Task: estimate the PBE result for orthorhombic SiTi (Cmmm, no. 65).
Answer: density of states within about 0.2 eV of the Fermi energy 0.597 states/eV per atom

Q: What does LDA give for the (100) surface of tetragonal CoGa3 (P42/mnm, no. 136) (film thickness 15.7 Å)?
A: The density of states within about 0.2 eV of the Fermi energy is 0.520 states/eV per atom.